Ti5Ge (Cmmm) / r²SCAN / density of states within about 0.4 eV of the Fermi level: 1.134 states/eV per atom